DFT results

Q: What does HISS+SOC give for V_Se^{×} (site 3 of 6) in BiSbSe3 [Pmn21, No. 31] (calculated in a cell of 40 atoms)?
A: The calculated widest gap near the Fermi level is 1.024 eV and the calculated gap between filled and empty levels is 1.024 eV.

Q: What does r2SCAN give for Ti16Al15Ge [I4/mmm, No. 139]?
A: The density of states within about 0.4 eV of the Fermi level is 0.771 states/eV per atom.

Task: estimate the PBEsol result for Bi_i^{×} in Sc6BiO12 [R-3, No. 148] (38 atoms per supercell, pure elements as reference).
Answer: formation energy 0.36 eV

Task: estimate the HSE06+D3 result for a sheet of NbS2Br2 [C2/m] (2 layers).
Answer: cleavage energy 0.20 J/m2

Q: What does PBEsol give for HfRhGe [P-62m]?
A: The formation energy is -0.92 eV/atom.

Task: estimate the HSE06 result for a CaZn(11-20) slab [R-3m, No. 166] (thickness t = 4.3 Å) (remark: doubtful: it includes the strain energy of another functional's geometry).
Answer: surface energy 0.67 J/m2

Q: What does HSE06 give for C substituting for N (site 2 of 2) in CdSiN2 [Pna21] (1 in 16) (remark: doubtful: it includes the strain energy of another functional's geometry)?
A: The substitution energy is 3.51 eV.

Task: estimate the HISS result for NbWGeSi3 [P4mm].
Answer: density of states within about 0.4 eV of the Fermi level 0.185 states/eV per atom